First-principles data

PBEsol on HSE06 geometries gives a F dopant on an O site adjacent to a Zr dopant on a La site (F_O–Zr_La) in hexagonal La2O3 (charge +1, spin 1/2, on the O site with 6 La at a mean 2.73 Å, about C1 symmetry, nucleus: La with 7 O at 2.37 to 2.97 Å, 3.57 Å from the atom with the most spin) (remark: hardly checked against measurements for such a metal; the isotropic part lacks core polarization) a ¹³⁹La isotropic hyperfine coupling constant of -1.65 MHz and a lanthanum-139 axial hyperfine parameter b (with A∥ = a + 2b) of 4.98 MHz.

DD-PBE0 on HSE06 geometries gives a C dopant on an O site adjacent to a La dopant on a Hf site (C_O–La_Hf) in m-HfO2 (charge -2, spin 1/2, on the O site with 4 Hf at a mean 2.20 Å, about C1 symmetry, nucleus: La with 6 O at 2.25 to 2.46 Å and 1 C at 2.37 Å, part of the defect, 2.37 Å from the atom with the most spin) (remark: the isotropic part lacks core polarization) a ¹³⁹La isotropic hyperfine coupling constant of 324 MHz and a lanthanum-139 axial hyperfine parameter b (with A∥ = a + 2b) of 72.0 MHz.